DFT results

1. Sc2InGe (space group P2_1/m, no. 11): r2SCAN meta-GGA ε″ (interband, 0.5 eV) 35, ε″ (interband, 0.75 eV) 30, ε″ (interband, 1 eV) 19, ε″ (interband, 1.25 eV) 15, ε″ (interband, 1.5 eV) 13, ε″ (interband, 2 eV) 16
2. TaCu2Zn (space group P4mm, no. 99): r2SCAN meta-GGA formation enthalpy 0.0 eV per atom
3. Nb3WFe8 (space group P3m1, no. 156): r2SCAN meta-GGA formation enthalpy 0.0 eV per atom
4. FeNbO3F (space group P2_1/m, no. 11): r²SCAN+U separation of the two highest valence bands in the VBM spin channel 0.00 eV
5. Rb3SrCe2S6 (space group C2/m, no. 12): r²SCAN+rVV10 Fermi-level DOS projected onto Sr 4d orbitals (per eV per Sr atom) 0.010, Fermi-level DOS projected onto Ce 5d orbitals (per eV per Ce atom) 0.003, Fermi-level DOS projected onto Ce 4f orbitals (per eV per Ce atom) 5.37, Fermi-level DOS projected onto S 3p orbitals (per eV per S atom) 0.004
6. SrZnZr2N4 (space group Cmcm): r2SCAN meta-GGA band gap pressure coefficient -13.8 meV/GPa, computed band gap volume deformation potential 2.29 eV, computed logarithmic volume derivative of the minimum direct bandgap 2.24 eV, incompressibility K 166 GPa
7. Sr3Ta2O8 (space group R-3m, no. 166): r2SCAN meta-GGA in-plane (ab) electron effective mass 0.41 m_0, effective electron mass in the c direction 0.54 m_0
8. HfV2Se6 (space group C2/m, no. 12): r²SCAN+rVV10 elastic constant C46 15.3 GPa
9. CeIrI (space group P-3m1, no. 164): r²SCAN+rVV10 computed fundamental gap including spin–orbit effects 0.00 eV
10. MgCo3MnO8 (space group C2, no. 5): r²SCAN+U formation enthalpy -1.5 eV per atom
11. C6H4N2S3 (space group Cc, no. 9): r²SCAN+rVV10 electron effective mass for density of states calculations 6.6 m_0, CB effective density of states at 300 K 4.3e+20 cm^-3, energy of the next conduction band above the lowest one 0.00 eV, valence-band hole effective mass 9.6 m_0, valence band DOS mass 13 m_0, effective valence band density of states (300 K) 1.2e+21 cm^-3
12. NiAs (space group P-6m2, no. 187): r2SCAN meta-GGA average Bader charge of Ni 0.15 e, average Bader charge of As -0.15 e
13. C9H7BrN2O4 (space group P21): r²SCAN+rVV10 K/μ 2.62, longitudinal sound velocity 3.15 km/s, transverse elastic wave velocity vt 1.58 km/s, average sound velocity 1.78 km/s, Debye temperature 241 K, minimum lattice thermal conductivity κ_min 0.73 W m-1 K-1
14. Hf2Ru5AlB2 (space group P4/mbm): r2SCAN meta-GGA average Bader charge of Hf 1.74 e, average Bader charge of Ru -0.92 e, average Bader charge of Al 1.84 e, average Bader charge of B -0.35 e
15. C4H12Cl4N2Pt (space group Cmce, no. 64): r²SCAN+rVV10 EFG tensor eigenvalue Vzz for N -1.85 ×10²¹ V/m², (Vxx − Vyy)/Vzz at the N site 0.76, size of the N NMR quadrupolar coupling CQ 0.913 MHz, N NQR frequency ν_NQR (highest line) 0.857 MHz, EFG tensor eigenvalue Vzz for C 3.93 ×10²¹ V/m², (Vxx − Vyy)/Vzz at the C site 0.37
16. YPt2Al (space group Pnma, no. 62): r2SCAN meta-GGA plasma frequency 3.47 eV, Fermi-surface rms average of vF 4.08 ×10⁵ m/s, ρλ 18.0 ×10⁻¹⁶ Ω m², ħω_p,min 2.87 eV, maximum plasma frequency 4.16 eV, resistivity × MFP along the best axis 12.4 ×10⁻¹⁶ Ω m²
17. YInBi2 (space group P4/mmm, no. 123): r²SCAN+rVV10 number of 4d electrons per yttrium atom in filled states 2.1, barycentre of the filled part of the Y 4d band referenced to the Fermi energy -2.63 eV, number of 5s electrons per indium atom in filled states 1.4, barycentre of the filled part of the In 5s band referenced to the Fermi energy -5.09 eV, number of 5p electrons per indium atom in filled states 1.9, number of 6s electrons per bismuth atom in filled states 1.7
18. CaZn9In2 (space group R-3m, no. 166): r2SCAN meta-GGA minimum Zn–Zn interatomic distance 2.57 Å, shortest Zn–In distance 3.01 Å, shortest Ca–Zn distance 3.10 Å
19. GdPd2Cd (space group P6_3/mmc, no. 194): r2SCAN meta-GGA average Bader charge of Gd 1.63 e, average Bader charge of Pd -0.88 e, average Bader charge of Cd 0.13 e
20. Mg2MoB6 (space group P6/mmm, no. 191): r2SCAN meta-GGA average atomic basin volume of magnesium from Bader analysis 4.6 Å^3, average atomic basin volume of molybdenum from Bader analysis 13.1 Å^3, average atomic basin volume of boron from Bader analysis 9.8 Å^3
21. SrAg10In2 (space group Fmmm): r2SCAN meta-GGA average volume per atom 20 Å^3/atom
22. Ti4C3S (space group P6_3/mmc, no. 194): r2SCAN meta-GGA ε″ (interband, 0.5 eV) 69, ε″ (interband, 0.75 eV) 44, ε″ (interband, 1 eV) 38, ε″ (interband, 1.25 eV) 29, ε″ (interband, 1.5 eV) 24, ε″ (interband, 2 eV) 14
23. Pd2PtZn8 (space group C2/m): r2SCAN meta-GGA computed Eg 0.0 eV
24. hcp Tm (space group P63/mmc): r2SCAN meta-GGA mean interband ε″ (800–2500 nm) 22